First-principles data

Calculations on ScTa6C3S6 [No. 12] with r²SCAN (remark: metallic, and in good metals electrons carry most of the heat) yield a bulk/shear modulus ratio of 1.53, a longitudinal sound velocity vL of 5.16 km/s, a transverse sound velocity of 3.05 km/s, an average sound velocity of 3.37 km/s, a Debye temperature of 399 K and a minimal lattice thermal conductivity (k_min) of 0.99 W m-1 K-1.
With r²SCAN, we obtain for MnPt7Ge2Bi2 [I4/mmm] (remark: metallic, and in good metals electrons carry most of the heat) a bulk/shear modulus ratio of 2.99, a longitudinal sound velocity vL of 3.69 km/s, a transverse sound velocity of 1.78 km/s, an average sound velocity of 2.00 km/s, a Debye temperature of 221 K and a minimal lattice thermal conductivity (k_min) of 0.56 W m-1 K-1.
Calculations on AgIn5S8 [No. 216] with r²SCAN yield a bulk/shear modulus ratio of 3.26, a longitudinal sound velocity vL of 4.60 km/s, a transverse sound velocity of 2.15 km/s, an average sound velocity of 2.42 km/s, a Debye temperature of 253 K and a minimal lattice thermal conductivity (k_min) of 0.61 W m-1 K-1.
With r²SCAN, we obtain for PrRh4B4 [No. 137] (remark: metallic, and in good metals electrons carry most of the heat) a bulk/shear modulus ratio of 2.33, a longitudinal sound velocity vL of 6.34 km/s, a transverse sound velocity of 3.31 km/s, an average sound velocity of 3.70 km/s, a Debye temperature of 482 K and a minimal lattice thermal conductivity (k_min) of 1.4 W m-1 K-1.
With r²SCAN+rVV10, we obtain for MnMoSe4 [P-6m2] a bulk/shear modulus ratio of 1.60, a longitudinal sound velocity vL of 3.49 km/s, a transverse sound velocity of 2.04 km/s, an average sound velocity of 2.26 km/s, a Debye temperature of 245 K and a minimal lattice thermal conductivity (k_min) of 0.56 W m-1 K-1.
With r²SCAN, we obtain for Sr12Ag6Al [No. 204] (remark: metallic, and in good metals electrons carry most of the heat) a bulk/shear modulus ratio of 2.14, a longitudinal sound velocity vL of 2.85 km/s, a transverse sound velocity of 1.53 km/s, an average sound velocity of 1.71 km/s, a Debye temperature of 152 K and a minimal lattice thermal conductivity (k_min) of 0.30 W m-1 K-1.
With r²SCAN+U+rVV10, we obtain for MnGe3Br8 [No. 166] a bulk/shear modulus ratio of 1.95, a longitudinal sound velocity vL of 2.76 km/s, a transverse sound velocity of 1.52 km/s, an average sound velocity of 1.70 km/s, a Debye temperature of 165 K and a minimal lattice thermal conductivity (k_min) of 0.34 W m-1 K-1.
Calculations on Ti3V3Pd2 [No. 25] with r²SCAN (remark: metallic, and in good metals electrons carry most of the heat) yield a bulk/shear modulus ratio of 2.13, a longitudinal sound velocity vL of 5.93 km/s, a transverse sound velocity of 3.18 km/s, an average sound velocity of 3.56 km/s, a Debye temperature of 430 K and a minimal lattice thermal conductivity (k_min) of 1.1 W m-1 K-1.
Calculations on Sc4NiRu3 [No. 123] with r²SCAN (remark: metallic, and in good metals electrons carry most of the heat) yield a bulk/shear modulus ratio of 2.21, a longitudinal sound velocity vL of 5.70 km/s, a transverse sound velocity of 3.03 km/s, an average sound velocity of 3.38 km/s, a Debye temperature of 399 K and a minimal lattice thermal conductivity (k_min) of 1.0 W m-1 K-1.
Calculations on FePdPtAg [No. 99] with r²SCAN (remark: metallic, and in good metals electrons carry most of the heat) yield a bulk/shear modulus ratio of 3.20, a longitudinal sound velocity vL of 4.24 km/s, a transverse sound velocity of 1.99 km/s, an average sound velocity of 2.24 km/s, a Debye temperature of 270 K and a minimal lattice thermal conductivity (k_min) of 0.75 W m-1 K-1.
With r²SCAN, we obtain for HfNbZn2 [P4/mmm] (remark: metallic, and in good metals electrons carry most of the heat) a bulk/shear modulus ratio of 2.17, a longitudinal sound velocity vL of 4.67 km/s, a transverse sound velocity of 2.49 km/s, an average sound velocity of 2.79 km/s, a Debye temperature of 324 K and a minimal lattice thermal conductivity (k_min) of 0.82 W m-1 K-1.
With r²SCAN, we obtain for La2PdGa10 [No. 139] (remark: metallic, and in good metals electrons carry most of the heat) a bulk/shear modulus ratio of 2.15, a longitudinal sound velocity vL of 4.30 km/s, a transverse sound velocity of 2.30 km/s, an average sound velocity of 2.57 km/s, a Debye temperature of 284 K and a minimal lattice thermal conductivity (k_min) of 0.68 W m-1 K-1.
With r²SCAN+rVV10, we obtain for CaAl2Te4 [No. 125] a bulk/shear modulus ratio of 1.84, a longitudinal sound velocity vL of 3.44 km/s, a transverse sound velocity of 1.93 km/s, an average sound velocity of 2.15 km/s, a Debye temperature of 203 K and a minimal lattice thermal conductivity (k_min) of 0.41 W m-1 K-1.
With r²SCAN, we obtain for FePd2Au [No. 123] (remark: metallic, and in good metals electrons carry most of the heat) a bulk/shear modulus ratio of 2.66, a longitudinal sound velocity vL of 4.54 km/s, a transverse sound velocity of 2.27 km/s, an average sound velocity of 2.55 km/s, a Debye temperature of 308 K and a minimal lattice thermal conductivity (k_min) of 0.83 W m-1 K-1.
Calculations on Ag2Au3In [Cmmm] with r²SCAN (remark: metallic, and in good metals electrons carry most of the heat) yield a bulk/shear modulus ratio of 6.73, a longitudinal sound velocity vL of 3.14 km/s, a transverse sound velocity of 1.10 km/s, an average sound velocity of 1.26 km/s, a Debye temperature of 142 K and a minimal lattice thermal conductivity (k_min) of 0.43 W m-1 K-1.
With r²SCAN, we obtain for ScWSi [No. 62] (remark: metallic, and in good metals electrons carry most of the heat) a bulk/shear modulus ratio of 1.60, a longitudinal sound velocity vL of 5.93 km/s, a transverse sound velocity of 3.47 km/s, an average sound velocity of 3.84 km/s, a Debye temperature of 446 K and a minimal lattice thermal conductivity (k_min) of 1.1 W m-1 K-1.
Calculations on Y2PdPt3In2 [No. 156] with r²SCAN (remark: metallic, and in good metals electrons carry most of the heat) yield a bulk/shear modulus ratio of 3.24, a longitudinal sound velocity vL of 3.99 km/s, a transverse sound velocity of 1.86 km/s, an average sound velocity of 2.10 km/s, a Debye temperature of 229 K and a minimal lattice thermal conductivity (k_min) of 0.58 W m-1 K-1.
With r²SCAN, we obtain for Ag5Al4 [No. 2] (remark: metallic, and in good metals electrons carry most of the heat) a bulk/shear modulus ratio of 2.36, a longitudinal sound velocity vL of 4.78 km/s, a transverse sound velocity of 2.49 km/s, an average sound velocity of 2.79 km/s, a Debye temperature of 326 K and a minimal lattice thermal conductivity (k_min) of 0.84 W m-1 K-1.
Calculations on YBi2InO6 [No. 14] with r²SCAN yield a bulk/shear modulus ratio of 2.28, a longitudinal sound velocity vL of 5.08 km/s, a transverse sound velocity of 2.67 km/s, an average sound velocity of 2.99 km/s, a Debye temperature of 366 K and a minimal lattice thermal conductivity (k_min) of 0.98 W m-1 K-1.
With r²SCAN, we obtain for Ti4CoRh [No. 123] (remark: metallic, and in good metals electrons carry most of the heat) a bulk/shear modulus ratio of 1.86, a longitudinal sound velocity vL of 6.36 km/s, a transverse sound velocity of 3.56 km/s, an average sound velocity of 3.96 km/s, a Debye temperature of 480 K and a minimal lattice thermal conductivity (k_min) of 1.2 W m-1 K-1.
Calculations on La3Cu2B2N3 [No. 139] with r²SCAN (remark: metallic, and in good metals electrons carry most of the heat) yield a bulk/shear modulus ratio of 2.01, a longitudinal sound velocity vL of 5.74 km/s, a transverse sound velocity of 3.14 km/s, an average sound velocity of 3.50 km/s, a Debye temperature of 426 K and a minimal lattice thermal conductivity (k_min) of 1.1 W m-1 K-1.
With r²SCAN, we obtain for LaIrCuGa2 [No. 129] (remark: metallic, and in good metals electrons carry most of the heat) a bulk/shear modulus ratio of 2.10, a longitudinal sound velocity vL of 4.28 km/s, a transverse sound velocity of 2.31 km/s, an average sound velocity of 2.58 km/s, a Debye temperature of 290 K and a minimal lattice thermal conductivity (k_min) of 0.71 W m-1 K-1.
With r²SCAN, we obtain for CaCoIn5 [No. 123] (remark: metallic, and in good metals electrons carry most of the heat) a bulk/shear modulus ratio of 1.66, a longitudinal sound velocity vL of 3.82 km/s, a transverse sound velocity of 2.21 km/s, an average sound velocity of 2.45 km/s, a Debye temperature of 258 K and a minimal lattice thermal conductivity (k_min) of 0.57 W m-1 K-1.
Calculations on Ba4Sb2O9 [No. 176] with r²SCAN yield a bulk/shear modulus ratio of 2.31, a longitudinal sound velocity vL of 4.64 km/s, a transverse sound velocity of 2.43 km/s, an average sound velocity of 2.72 km/s, a Debye temperature of 310 K and a minimal lattice thermal conductivity (k_min) of 0.78 W m-1 K-1.